Calculated properties

crystal  symmetry  case  method  remark  result  experiment
RaPdBr6  R-3m  -  PBEsol  -  atomic volume 29.8 A^3/atom  -
BaAuInGe<sub>2</sub>  I-4m2  -  PET-OMat-S (machine-learned potential)  -  ΔE<sub>f</sub> -0.43 eV/atom  -
IrRe<sub>3</sub>  Pm-3m  -  vdW-DF-cx  -  atomic volume 14.5 A^3/atom  -
SrB2O4  Cccm  -  r²SCAN  -  electron band mass 0.88 m0  -
Cu2O  Pn-3m  +4.5% shear strain between [110] and [001]  PBEsol  -  calculated minimum direct band gap 0.527 eV  unstrained Cu2O (Pn-3m): band gap 2.17 eV (300 K, direct)
CoPt3O6  Cmmm  at 4 GPa  PBEsol+DMFT  not the ground state  largest long-lived d-shell local moment in the paramagnetic state 2.905 μ_B; largest instantaneous d-shell magnetic moment 2.925 μ_B  -
WPd<sub>3</sub>  P6<sub>3</sub>/mmc  fixed WRh<sub>3</sub> cell  PET-OMat-S (machine-learned potential)  without LO-TO splitting  ω<sub>max</sub>(Γ) 239 cm^-1  -
RuPt<sub>4</sub>  I4/m  -  TM  doubtful: it includes the strain energy of another functional's geometry  ΔE<sub>f</sub> 0.00 eV/atom  -
In3AlSbP3  Pmm2  on the lattice of In3AlAsP3  PBEsol  -  calculated minimum direct band gap 0.670 eV  -
LiCuGa<sub>2</sub>Se<sub>4</sub>  I-42m  ε_[100] = -0.5%, uniaxial  HSE06  without LO-TO splitting  ω<sub>max</sub>(Γ) 374 cm^-1  -
HfTiNbCu  P4mm  -  HSEsol  -  calculated band gap 0.00 eV  -
S  Cmcm  -  PBE0  -  calculated minimum direct band gap 2.371 eV  -
GaAl2B2P5  R3m  -  LDA  -  electron band mass 0.39 m0  -
KIrS<sub>2</sub>  R-3m  -  r²SCAN  -  atomic volume 20.0 A^3/atom  -
In<sub>4</sub>GaP<sub>5</sub>  Imm2  -  r²SCAN  without LO-TO splitting  ω<sub>max</sub>(Γ) 354 cm^-1  -
HfPd<sub>6</sub>Zn  P4/mmm  under biaxial strain of +0.75% in the (001) plane  SevenNet-0 (machine-learned potential)  -  atomic volume 15.9 A^3/atom  -
CrP  I4<sub>1</sub>md  fixed VP cell  r²SCAN  doubtful; without LO-TO splitting  ω<sub>max</sub>(Γ) 379 cm^-1  -
scheelite-type YVO<sub>4</sub>  I4<sub>1</sub>/a  -  TM  -  ΔE<sub>f</sub> -3.09 eV/atom  -
ZnAlBTe<sub>4</sub>  I-4  -  r2SCAN+D4  -  relative permittivity ε<sub>r</sub> (electronic contribution, averaged over directions) 7.921; zero-frequency electronic refractive index (directional average) 2.814; Δn (n<sub>e</sub> − n<sub>o</sub>) 0.029  -
Hf<sub>2</sub>NbSi  P4/mmm  -  r²SCAN  -  atomic volume 18.5 A^3/atom  -
B2 AlPt  Pm-3m  -  PBEsol  -  D(E) averaged from about 0.2 eV below to about 0.2 eV above E<sub>F</sub> 0.339 states/eV per atom  -
CaLaRhCu  Amm2  -  r²SCAN  -  D(E) averaged from about 0.2 eV below to about 0.2 eV above E<sub>F</sub> 0.593 states/eV per atom; average Fermi velocity 4.127 10⁵ m/s; isotropic shear modulus μ (Hill approximation) 23.78 GPa; Hill Young's modulus E<sub>H</sub> 62.62 GPa; Poisson's ratio from the Hill-averaged bulk and shear moduli 0.317; longitudinal sound velocity v<sub>l</sub> (polycrystalline) 3.809 km/s  -
Sc6NiPd2Zn3  Cmmm  -  PBEsol  -  atomic volume 17.3 A^3/atom  -
CdSbAs  P3m1  -  PET-OMAD-S (machine-learned potential)  without LO-TO splitting  ω<sub>max</sub>(Γ) 158 cm^-1  -